crystal, case, theory, remark, share of the conduction band edge on Ta [%], spin splitting of the conduction band edge (minority minus majority) [eV]
InGaZnO4 (R3m) containing 1.4×10²¹ cm⁻³ of Ta_Zn defects (11.1% of Zn sites), "Ga and Zn on separate crystal planes, periodically arranged neutral dopants, cell fixed to the undoped r2SCAN one, site point group m, spin-orbit interaction omitted", LAK on r2SCAN geometries, "not checked against measurements; another form is close in energy, and other methods may prefer it", 1.0, 0.029